Q: What does CCSD(T)//ωB97X-D3(BJ) give for the gas-phase dissociative electron attachment e⁻ + SiCpCl3 → SiCpCl2 + Cl⁻ (remark: not checked against measurements)?
A: The thermochemical reaction threshold ΔE(0 K) is 1.25 eV.

Q: What does B2GP-PLYP-D3(BJ)//ωB97X-D3(BJ) give for the gas-phase dissociative ionization e⁻ + RhCp(CO)(thf) → Rh(CO)(thf)⁺ + Cp + 2 e⁻ (thf: tetrahydrofuran) (remark: not checked against measurements; a ground state's spin is unsure)?
A: The thermochemical reaction threshold ΔE(0 K) is 9.94 eV.